Simulation summary

Task: estimate the DFT (r2SCAN) result for Cu2Se (copper selenide) [P4_32_12, #96].
Answer: calculated bandgap energy 0.58 eV
Measurements on Cu2Se (phase not stated) find a band gap of 1.4 eV.

Task: estimate the an optimally tuned hybrid with spin-orbit coupling result for Zn4Ta2O9 (zinc tantalum oxide) [P-3c1, #165].
Answer: calculated bandgap energy 5.35 eV

Task: estimate the optB86b-vdW result for Ga3BiO6F2 [Cmmm, #65].
Answer: calculated bandgap energy 0.45 eV

Task: estimate the DFT-PBEsol result for Sn2Ta11Ti9Ge6C16 [R-3m, #166].
Answer: calculated bandgap energy 0.00 eV